Calculations on the second transition state in the aqueous cleavage of the Si-O bond of Si(OH)2-O in the ring Si(OH)2O(SiH2O)3 (a cluster model of SiO2) by H2PO4⁻ (3 further explicit waters, etchant at 1 mol/L, associative path; at this point: H transfer) with B3LYP-D4/C-PCM yield a Si–O distance to the leaving group of 1.878 angstrom and an unsigned wavenumber of the imaginary mode of 536 cm^-1.
Calculations on a Si atom (bonded to 3 O and C) of intact adsorbed (3-aminopropyl)triethoxysilane on Ru(0001), with a full layer of H in fcc hollows (coverage 0.63 per nm²) with r²SCAN on r²SCAN+rVV10 geometries (remark: at best metastable, as a reacted form is lower) yield a Si Bader charge (ground state) of 3.09 e.
Calculations on C on Si's site with added H near the interface of pseudomorphic Si0.75Ge0.25 on Si(001) (distance from interface 1 into the Si: 3.4 Å) with DFT-HSE06 (remark: one site in one model) yield a net spin moment, q = -1 of 0.00 Bohr magnetons.
Calculations on Cl diffusion along the Σ17 (410)[001] symmetric tilt grain boundary in fcc Cu with RPBE (remark: the same calculation in r2SCAN missed its lab check) yield an E$_m$ of the Cl–vacancy complex on Cu sites, ∥ [001] of 1.09 eV, an E$_m$ of the Cl–vacancy complex on Cu sites, ∥ [1-40] of 1.56 eV and an activation energy for migration of the Cl interstitial or interstitialcy along [1-40] of 1.13 eV.
With PBEsol on rescaled r²SCAN geometries, we obtain for a free-standing 0.85 nm diameter [2-1-10] nanowire of Al3Ir [P63/mmc] (16 atoms per repeat, as Al12Ir4, 300 K, current along the wire) (remark: not checked against measurements; partly reconstructed from the ideal cut) a ballistic-limit conductance (chemical potential shift Δμ = -0.2 eV) of 1.58 G₀, a ballistic-limit conductance (chemical potential shift Δμ = -0.1 eV) of 2.74 G₀, a ballistic-limit conductance (chemical potential shift Δμ = +0.1 eV) of 4.63 G₀ and a ballistic-limit conductance (chemical potential shift Δμ = +0.2 eV) of 4.45 G₀.
With transition-state theory on r²SCAN+rVV10, we obtain for the reaction Ga (adatom) + Si (top layer) → Ga (top layer) + Si (adatom) (an adatom's exchange into the top layer) on clean Si$_{0.75}$Ge$_{0.25}$(001)-(2×1) strained to Si (−1.0%) (periodic surface cell, 2.36 nm²) (remark: not checked against measurements; a bare dimer is flat rather than buckled in some state; one random arrangement of the alloy) a base-10 logarithm of the barrier-crossing rate constant in s⁻¹ at 400 °C of 1.9, a base-10 logarithm of the barrier-crossing rate constant in s⁻¹ at 600 °C of 4.4, a base-10 logarithm of the barrier-crossing rate constant in s⁻¹ at 800 °C of 5.9 and a base-10 logarithm of the barrier-crossing rate constant in s⁻¹ at 1000 °C of 7.0.
Calculations on an added Pt atom in a-Si$_2$N$_2$O (mean of per-cell minimum-energy sites) with PBEsol on r²SCAN geometries (remark: not checked against measurements; a learned potential made the glass; the guest binds to a flaw of the glass in some cells; charge or spin leaves the guest in some cells; inside a band) yield a (3+/2+) triple donor level above the valence band of -1.61 eV.
With harmonic transition-state theory on RPBE//rev-vdW-DF2, we obtain for the reaction Al(CH3)2Cl* → Al(CH3)2* + Cl* on Al-terminated Al3Ta(110) precovered with 8.6 Cl per nm² (1.4 nm² cell) (remark: the surface itself rearranges; an adsorbed state may be short-lived; the layer has a lower arrangement that the search missed; the layer rearranges into a higher form than its reference, and a lower one may exist; may include a further rebuilding of the surface; may be too fast, as any rise to the separated fragments isn't counted; the reactant is unbound in this method, so this means little) a log10 of the forward rate constant in s⁻¹ at 200 °C of 7.1, a log10 of the forward rate constant in s⁻¹ at 300 °C of 8.4 and a log10 of the forward rate constant in s⁻¹ at 400 °C of 9.3.
Calculations on the complex formed by a Zr dopant on a Hf site and a Cu interstitial defect in baddeleyite-type hafnium dioxide (charge +2, spin 1/2, about C1 symmetry, nucleus: O with 1 Cu at 1.91 Å and 3 Hf at 2.15 to 2.21 Å, 1.91 Å from the atom with the most spin) with DFT-HSE06 yield a ¹⁷O hyperfine coupling (A$_{xx}$ + A$_{yy}$ + A$_{zz}$)/3 of -39.6 MHz, an anisotropic part b of the ¹⁷O hyperfine interaction (A∥ = a$_{iso}$ + 2b) of -16.3 MHz, a nuclear quadrupole coupling constant of ¹⁷O of -3.26 MHz, a η$_Q$ of 0.88, a ∫(ρ↑ − ρ↓) dV over the atom's Voronoi cell of 0.089 electrons and a site-projected net spin of s character (PAW sphere) of 0.005 electrons.
Calculations on gaseous NiH(dmap) (name: (1-dimethylamino-2-propoxo)hydridonickel) with r²SCAN-D4//ωB97X-D3(BJ) (remark: not checked against measurements; the ion is at best metastable) yield an adiabatic ionization potential of 7.42 eV.
With DFT-r2SCAN, we obtain for an added Sn atom in a-Pd$_{80}$Si$_{20}$ (relaxed from the largest voids, site-averaged) (remark: a learned potential made the glass) a net Bader charge on Sn in the relaxed resting position of 0.87 e, a volume of the Bader basin of Sn at its resting site of 15.0 Å³, a Sn magmom, relaxed site of 0 Bohr magnetons and a relaxed NN distance around Sn of 2.57 angstrom.
With rev-vdW-DF2, we obtain for SiH$_3$CH$_3$* → SiH$_2$CH$_3$* + H* over Si-terminated Mo$_3$Si(110) in the presence of 3.7 PF$_3$ per nm² (cell cross-section 1.35 nm^2) (remark: not checked against measurements; the layer rearranges into a higher form than its reference, and a lower one may exist) a ΔE$_{rxn}$ (species adsorbed separately) of -0.08 eV.
With DFT-r2SCAN, we obtain for a Ga atom (bonded to 5 O; 3.34 Å from the defect) at interstitial H (charge -1; as a hydroxyl; nearest metals Ga at 2.3 Å, Ga at 2.5 Å, In at 2.6 Å, Ga at 2.6 Å and In at 2.9 Å) in amorphous In-Ga oxide (In:Ga = 1:1) (remark: such values missed their lab check; a learned potential made the glass; metals trap two of the electrons, and in HSE06 such forms are almost never as stable as charge +1; includes a lasting rearrangement of the glass) a C_Q(⁷¹Ga) of -24.5 MHz and an asymmetry parameter η of the electric field gradient tensor of 0.79.
Calculations on gaseous La(NHMe)3 (name: tris(methylamido)lanthanum) with G0W0@ωB97X-D3(BJ)//ωB97X-D3(BJ) (remark: not checked against measurements) yield a vertical ionization energy from occupied level 7 (counted from the HOMO, degenerate levels as one) of 14.3 eV, a vertical ionization energy from occupied level 8 (counted from the HOMO, degenerate levels as one) of 15.2 eV, a vertical ionization energy from occupied level 9 (counted from the HOMO, degenerate levels as one) of 20.6 eV, a vertical ionization energy from occupied level 10 (counted from the HOMO, degenerate levels as one) of 23.9 eV, a vertical ionization energy from occupied level 11 (counted from the HOMO, degenerate levels as one) of 24.6 eV and a vertical ionization energy from occupied level 12 (counted from the HOMO, degenerate levels as one) of 25.7 eV.
With binary-encounter-Bethe (BEB) theory on G0W0 levels//ωB97X-D3(BJ), we obtain for gaseous Mo(NtBu)(NMe2)2 (name: (tert-butylimido)bis(dimethylamido)molybdenum) (remark: not checked against measurements; a ground state's spin is unsure) a k$_{iz}$ (Maxwellian, T$_e$ = 2 eV) of 3.1e-15 m³/s, a k$_{iz}$ (Maxwellian, T$_e$ = 3 eV) of 1.5e-14 m³/s, a k$_{iz}$ (Maxwellian, T$_e$ = 5 eV) of 7e-14 m³/s and a k$_{iz}$ (Maxwellian, T$_e$ = 10 eV) of 3e-13 m³/s.
With DD-RSH-CAM, we obtain for a Re dopant on a Si site in zircon-type ZrSiO$_4$ (remark: spin-orbit coupling matters here, and is left out; less sure for a partly filled d or f shell) a (0/1-) acceptor level above the valence band of 6.11 eV, a (0/1-) acceptor level below the conduction band of 1.89 eV, a (1-/3-) transition level above the valence band of 6.82 eV and a (1-/3-) transition level below the conduction band of 1.18 eV.
With r²SCAN+rVV10, we obtain for the reaction 1/2 H2(g) → H(surface) on 4H-SiC(000-1), with one H on each top C atom, after adsorbing 6.1 H per nm² (0.98 nm² cell) (remark: this method missed its lab check on metals; a rebuilt layer, which a real surface needn't reach; on the hexagonally stacked one of this polytype's two terraces) an average ΔE of reaction over the coverage range from zero to the present coverage of 0.08 eV and a mean differential reaction energy over the coverage step from 4.1 per nm² to this coverage of -0.44 eV.
Calculations on one Sc atom on free-standing monolayer 1T-TiS2 with one S vacancy in the upper face (where it lands from below) with r²SCAN+rVV10 (remark: this method missed its lab check) yield a height above the mid-plane of the sheet of -2.50 angstrom.
With ωB97M-V//r²SCAN+rVV10, we obtain for the reaction O-VO(OiPr)2* → O-VHO(OiPr)* + Me2C=O (β-hydride elimination; following O-H* + VO(OiPr)3 → O-VO(OiPr)2* + iPrOH; the grafted V is bonded to one O of the surface) on α-cristobalite SiO2(101) with 4.9 single silanols per nm² (1.63 nm² cell) (remark: not checked against measurements) an activation energy of 1.88 eV, a reverse barrier height with respect to the products in their adsorbed state of 0.35 eV and an E$_a$,overall incl. desorption (largest energy increase from any state to a later one) of 2.36 eV.
Calculations on CH$_3$F* on Ir(100) with r²SCAN+rVV10//rev-vdW-DF2 (remark: the same calculation in rev-vdW-DF2 missed its lab check) yield a binding energy to the surface (negative if bound) of -0.34 eV and a formation energy referenced to gas-phase CH$_4$, HF and H$_2$ of 0.86 eV.
Calculations on Ga on Si's site near the interface of SiO2 on Si3N4 (1.1 Å into the amorphous SiO2 from interface 2, at a site bonded to 1 N + 3 O) with DFT-HSE06 (remark: one site in one model; shallow levels aren't counted) yield a stable charge state at the a-Si$_3$N$_4$ VBM of 0.00 e and an equilibrium charge state at E$_F$ = E$_C$ in a-Si$_3$N$_4$ of -1 e.
With DFT-r2SCAN, we obtain for a Zn atom (with a share of the trapped electrons; neighbours O at 1.98, 2.09 and 2.12 Å; nearest metal Zn at 2.55 Å; 1.58 Å from the defect) at an O vacancy (charge 0; the missing O was bonded to 1 In, 1 Ga and 2 Zn; nearest metals Zn at 1.6 Å, Zn at 1.7 Å, In at 2.2 Å, Ga at 2.4 Å and Zn at 2.8 Å) in amorphous In-Ga-Zn oxide (In:Ga:Zn = 1:3:6) (remark: not checked against measurements; a learned potential made the glass; with the core hole its sign may differ) an initial-state ΔBE(Zn 1s) vs. the Zn mean in the defect-free film of 0.65 eV and an initial-state zinc 1s core-electron binding energy minus that of the same atom without the defect of 0.70 eV.
Calculations on one impact of a neutral 5 eV Cl atom on (2×1)-reconstructed silicon (100) surface with one bromine atom bonded to each dimer atom (0° incidence, line of flight 0.93 Å from Br located 2.1 Å above the top and 0.70 Å from Si located at the top, surface temperature 0 K, depths relative to the host's highest atom, below positive) with r²SCAN molecular dynamics (remark: one trajectory, not a mean) yield a ΔPE at 1.3 fs of -0.29 eV, a ΔPE at 13 fs of -0.35 eV, a ΔPE at 24.7 fs of -0.35 eV, a ΔPE at 36.6 fs of 0.61 eV, a ΔPE at 47.3 fs of 2.68 eV and a ΔPE at 56.3 fs of 1.38 eV.
With DFT-HSE06, we obtain for Ge on Al's site next to Zn on Al's site in wurtzite AlN [P63mc] (in its lowest form at each charge) (remark: the pair may not be bound; not checked against measurements) a CTL (0/-2) referenced to the valence band edge, cell volume changed hydrostatically by -1.5% of 5.278 eV, a CTL (0/-2) referenced to the valence band edge, cell volume changed hydrostatically by +1.5% of 5.093 eV, a thermodynamic transition level ε(0/-2) relative to the valence band maximum under -2% biaxial strain in the (001) plane of 5.422 eV, a thermodynamic transition level ε(0/-2) relative to the valence band maximum under +2% biaxial strain in the (001) plane of 4.910 eV, a Fermi level above E$_V$ at which the stable charge state changes between 0 and -2, for the lowest-energy defect orientation at -1% strain under uniaxial stress along [100] of 5.232 eV and a Fermi level above E$_V$ at which the stable charge state changes between 0 and -2, for the lowest-energy defect orientation at +1% strain under uniaxial stress along [100] of 5.135 eV.
Calculations on the arsenic-vacancy–hydrogen complex near the interface of Al$_2$O$_3$-capped cation-terminated In$_{0.5}$Ga$_{0.5}$As(001) (7.9 Å inside In$_{0.5}$Ga$_{0.5}$As from interface 1, the cation-terminated top In$_{0.5}$Ga$_{0.5}$As (001) surface capped by Al$_2$O$_3$) with DFT-r2SCAN (remark: one site in one model; this method missed its lab check) yield a Ga–H interatomic distance, q = 0 of 1.566 angstrom, a harmonic wavenumber of the Ga-H stretching vibration for charge state 0 of 1845 cm^-1, an anharmonic ν̃(Ga–H) stretch, charge state 0 of 1765 cm^-1, a harmonic Ga–²H stretching frequency, charge state 0 of 1314 cm^-1 and an anharmonic Ga-D LVM wavenumber, q = 0 of 1274 cm^-1.
Calculations on the reaction Br* + H* → HBr(g) (recombinative desorption) at facing atoms of two dimer rows (Ge-Br and Ge-H) on H/Ge(001)-(2×1), H-covered everywhere but the reaction site (periodic surface cell, 2.56 nm²) with rev-vdW-DF2//r²SCAN+rVV10 (remark: not checked against measurements; its electronic state is in doubt) yield a ΔE$_{rxn}$ (separated products) of 2.38 eV, an energy of reaction to the adsorbed products (desorption not included) of 2.09 eV and an energy required to desorb the gaseous product of 0.29 eV.
With DFT-HSE06, we obtain for HfO$_2$ (polar orthorhombic, No. 29) doped with Sc and V on 3.12% and 3.12% of the cation sites respectively (σ = 0, Hf$_{30}$ScVO$_{64}$ SQS (one configuration), monodomain, direction 1 = longest axis, direction 3 = +P defined from the fluorite structure) (remark: not checked against measurements) a piezoelectric modulus d$_{33}$ of -1.8 pm/V, a piezoelectric modulus d$_{31}$ of -7.6 pm/V, a piezoelectric modulus d$_{32}$ of -1.3 pm/V, a piezoelectric modulus d$_{15}$ of -8.1 pm/V, a piezoelectric modulus d$_{24}$ of 5.5 pm/V and a clamped-film piezoelectric coefficient d33,f along c of -3.80 pm/V.
With r²SCAN with HSE06 band edges, we obtain for an Au interstitial defect in ordered Ga$_{0.25}$Al$_{0.75}$P [P-43m] (ordered phase of the alloy) (remark: a lower state may be missing; a charge may not be stable; such peaks were too low in GaN) an emission peak energy for radiative hole capture in charge state 0 of 1.03 eV.
With rev-vdW-DF2, we obtain for the Sb adatom on single-layer 1T-HfS$_2$ (prior to any reaction with the substrate) (remark: the same calculation in r2SCAN+rVV10 missed its lab check) an energy gain on adsorption of an isolated atom, E(slab) + E(free atom) − E(adatom/slab) of 0.78 eV.
With harmonic transition-state theory on RPBE//rev-vdW-DF2, we obtain for the reaction AlH(CH3)2* → Al(CH3)2* + H* on Al/Sc-terminated Al3Sc(111) precovered with 2.5 (MeCp) per nm² (cell cross-section 2.03 nm^2) (remark: the surface itself rearranges; the layer rearranges into a higher form than its reference, and a lower one may exist; may include a further rebuilding of the surface) a log10 of the forward rate constant in s⁻¹ at 200 °C of 11.9, a log10 of the forward rate constant in s⁻¹ at 300 °C of 12.0, a log10 of the forward rate constant in s⁻¹ at 400 °C of 12.2, a log10 of the reverse rate coefficient in s⁻¹ per surface site at 300 °C, for unit coverages of the reacting species of 10.7 and a base-10 logarithm of the reaction probability per incident gas molecule at 300 °C, if not blocked by the layer of -7.3.
With PBEsol on HSE06 geometries, we obtain for the complex formed by a Li dopant on a Ga site and a P dopant on a N site in wurtzite gallium(III) nitride [P6$_3$mc] (charge -1, spin 1/2, about C3v symmetry, nucleus: Ga with 3 N at 1.93 to 1.95 Å and 1 P at 2.24 Å, 2.24 Å from the atom with the most spin, mean of 3 alike) a C$_Q$(⁶⁹Ga) of -5.93 MHz and a ∫(ρ↑ − ρ↓) dV over the atom's Voronoi cell of 0.017 electrons.
With rev-vdW-DF2, we obtain for an ordered monolayer of the amine C18H39N (R-NH2 → RNH2*, R = octadecyl) on bare tetragonal SrTiO3(001), TiO2-ended (4.95 molecules per nm², 3 per cell) (remark: not checked against measurements) an average reaction energy per adsorbate (uncoated surface and gas as reference, negative = favourable) of -2.48 eV and a ΔE$_{rxn}$ per unit area (vs uncoated surface + gas, negative if exothermic) of -12.3 eV/nm².